LiGaO₂ (I-42d, no. 122), (1 1 0) surface, slab thickness = 7.9 Å / r2SCAN+D3(BJ)-ATM / surface energy γ: 1.58 J/m2
LaPdPb (P-62m), (10-10) surface, 13.4 Å film / r2SCAN / surface energy γ: 1.03 J/m2
PtSeTe (P3m1, no. 156), (11-20) surface, slab thickness = 3.9 Å / PET-MAD-S 1.6 (machine-learned potential) / surface energy γ: 0.57 J/m2
RhSn₄ (P4/nbm, no. 125), (1 0 1) surface, slab thickness = 8.5 Å / HSE06 (remark: doubtful: it includes the strain energy of another functional's geometry) / surface energy γ: 0.69 J/m2
CaZnAs (C2/m, no. 12), (1 0 0) surface, slab thickness = 9.8 Å / HISS (remark: doubtful: it includes the strain energy of another functional's geometry) / surface energy γ: 1.03 J/m2
D03 Mn₃Si, (1 1 0) surface, slab thickness = 7.9 Å / LDA (remark: doubtful: it includes the strain energy of another functional's geometry) / surface energy γ: 3.16 J/m2
Y₆GeTe₃Se₂ (C2/m, no. 12), (0 1 0) surface, slab thickness = 12.4 Å / PBEsol / surface energy γ: 0.87 J/m2
Ru2ZnAl3 (P4/mmm), (101) surface, 11.7 Å film / HSE06 (remark: doubtful: it includes the strain energy of another functional's geometry) / surface energy γ: 2.41 J/m2